DFT results

| Compound | Symmetry | Case | Functional | Remark | Result |
|---|---|---|---|---|---|
| KO3I | P21/m | (100) surface, 8.3 Å film | DFT-PBEsol | - | ionisation energy 6.31 eV |
| AgAlO2 | - | film, in (100) orientation,, roughly 11 Å in thickness, outermost Ag sites occupied by Au | DFT-r2SCAN | - | ionisation energy 6.26 eV |
| ThSe | Pm-3m | (110) surface, 20.4 Å film | DFT-HSE06 | - | vacuum work function 2.26 eV |
| hexagonal MnPd3 | P6_3/mmc | neutral Pd monovacancy, calculated in a cell of 24 atoms | HSE12s | - | density of states within about 0.4 eV of the Fermi energy 0.408 states/eV per atom; spin polarisation in the vicinity of the Fermi level -44.23 %; total magnetic moment per cell 30.35 Bohr magnetons; maximum spin magnetic moment on a single atom 4.601 Bohr magnetons |
| orthorhombic TiFeSi | Pnma | - | DFT-PBEsol | - | density of states within about 0.4 eV of the Fermi energy 0.562 states/eV per atom |
| orthorhombic La3BiO7 | Cmcm | La-site Ba (7-fold site), 1 of 12 replaced | DFT-HSE06 | - | computed maximum gap around the Fermi energy 1.813 eV; computed gap between the highest occupied and lowest unoccupied levels 1.813 eV; total magnetic moment per cell 1 Bohr magnetons; maximum spin magnetic moment on a single atom 0.854 Bohr magnetons |
| monoclinic GaB3N2P2 | Cm | Ga-site Zn (3-fold site), 1 of 4 replaced | BEEF-vdW | - | density of states within about 0.4 eV of the Fermi energy 0.041 states/eV per atom |
| (101)-oriented tetragonal Ca4Mg surface | I4/m | film 11.1 angstroms in thickness | DFT (LDA) | - | vacuum work function 2.81 eV |
| Pt3NiO8 | - | sheet | DFT-PBEsol | - | ionisation energy 7.11 eV |
| zinc-blende HgSe | F-43m | Hg-site Na, 1 of 16 replaced | DFT-r2SCAN | - | computed gap between the highest occupied and lowest unoccupied levels 0.000 eV |
| Cd2ZnSe3 | Imm2 | (010) surface, 6.3 Å film | Stillinger-Weber (force field) | - | specific surface energy 0.81 J m-2 |
| Y4PdZn2Al | - | film, in (10-10) orientation,, film thickness ~7 Å, {211}-oriented with respect to the parent cubic axes, Ga in place of the outermost Al | DFT-PBEsol | - | vacuum work function 3.25 eV |
| M'-type LuTaO4 | - | - | MACE-MPA-0+D3(BJ) (machine-learned potential) | - | formation energy per atom -3.52 eV/atom |
| orthorhombic ordered Ta0.5Nb0.5W3 | Cmmm | neutral antisite Ta on the Nb sublattice, calculated in a cell of 32 atoms | DFT-PBEsol | - | density of states within about 0.4 eV of the Fermi energy 0.415 states/eV per atom |
| monoclinic In2Au2Sn | P2_1/m | - | DFT-HSE06 | doubtful: it includes the strain energy of another functional's geometry | formation energy per atom -0.19 eV/atom |
| (11-20)-oriented trigonal Ti2AgCu3 surface | P3m1 | film 6.7 angstroms in thickness | vdW-DF2 | - | vacuum work function 4.37 eV |
| Y5InTe4 | I4/m | (001) surface, 9.1 Å film | HISS | - | vacuum work function 3.10 eV |
| Nb2GaC MAX phase | - | Ga-site Pb, 1 of 8 replaced | DFT-PBEsol | - | density of states within about 0.4 eV of the Fermi energy 0.419 states/eV per atom |
| MgAu5As | P4/mmm | neutral Au vacancy (10-fold site), 28-atom cell | DFT-PBEsol | - | density of states within about 0.4 eV of the Fermi energy 0.374 states/eV per atom |
| Cs2NaScH6 | Fm-3m | (110) surface, 9.4 Å film | DFT-PBEsol | - | ionisation energy 4.94 eV |
| monoclinic ordered Sb2SSe0.5Te1.5 | Cm | freestanding sheet, number of layers: 1 | HSE06+D3(BJ) | doubtful | ionisation energy 6.30 eV |
| FeCo2B | Pnma | (010) surface, 16.3 Å film | DFT-PBEsol | - | magnetic moment per atom 1.15 μ_B/atom |
| (0001)-oriented trigonal Ca2RuZn6 surface | P-3m1 | film 11.6 angstroms in thickness | HISS | - | density of states within about 0.2 eV of the Fermi energy 0.422 states/eV per atom |
| trigonal GaAl5P4As2 | P3m1 | Al-site Zn (site 1 of 5), 5% Zn doping | MN15 | doubtful: the k-mesh, or the interpolation on it, may be too coarse | computed maximum gap around the Fermi energy 1.655 eV |
| (110)-oriented cubic Cr2CoGe surface | F-43m | film 8.1 angstroms in thickness | DFT-PBEsol | doubtful | density of states within about 0.2 eV of the Fermi energy 1.108 states/eV per atom; spin polarisation in the vicinity of the Fermi level 59.68 %; maximum spin magnetic moment on a single atom 2.350 Bohr magnetons |
| (101)-oriented tetragonal Ta2NbO6 surface | P4_2/mnm | film 8.6 angstroms in thickness | DFT-HSE06 | doubtful: it includes the strain energy of another functional's geometry | specific surface energy 1.65 J m-2 |
| (100)-oriented orthorhombic CaNi2P4 surface | Fddd | film 6.4 angstroms in thickness | DFT-HSE06 | - | density of states within about 0.2 eV of the Fermi energy 0.320 states/eV per atom |
| Sc2HfN2 | R-3m | - | AM05 | - | density of states within about 0.4 eV of the Fermi energy 0.564 states/eV per atom |
| (010)-oriented orthorhombic MnVSb2O8 surface | Cmmm | film 9.8 angstroms in thickness | DFT-r2SCAN | - | vacuum work function 5.66 eV |
| rhombohedral LiLa2FeO6 | R-3 | Fe-site Mo, 1 of 4 replaced | MS0 | not the ground state | total magnetic moment per cell 8 Bohr magnetons; maximum spin magnetic moment on a single atom 2.320 Bohr magnetons |
| (001)-oriented orthorhombic LaZn2In surface | Pmma | film 15.3 angstroms in thickness | DFT (LDA) | - | vacuum work function 3.73 eV |
| tetragonal ScFeAl5 | P4/mmm | neutral antisite Sc on the Al sublattice (12-fold site), 28-atom cell, chemical potentials of the pure elements | DFT-PBEsol | - | defect formation energy 1.19 eV |